DFT results

Crystal & Space group & Functional & Occupation n_5p per Te atom & Te 5p-band center vs. VBM (occupied states) [eV] & Occupation n_4p per Se atom & Se 4p-band center vs. VBM (occupied states) [eV] & Occupation n_2p per O atom & O 2p-band center vs. VBM (occupied states) [eV] \\
\hline
K₂H₆TeO₁₀Se & C2/c & r²SCAN & 1.4 & -5.66 & 1.4 & -4.72 & 5.0 & -2.13 \\